DFT results

HSE06 predicts that interstitial O near the a-HfO2/a-In3GaZn2O8 interface (0.3 Å from interface 2 inside amorphous In3GaZn2O8, coordinated by 1 Hf + 1 In + 1 O in the 0 charge state and by 2 Hf + 1 In in the -2 state) (remark: one site in one model; a metastable level; the glass itself may hold the carrier; not converged with the cell's size; its depth differs with its charge; this method missed its lab check; includes rebonding) has a vertical level above valence band of amorphous In3GaZn2O8 (charge -1 to -2) of 3.46 eV, a relaxation energy after the vertical transition (charge -1 to -2) of 1.98 eV and a mass-weighted displacement ΔQ between the charge states (-1/-2) of 15.9 amu^½ Å.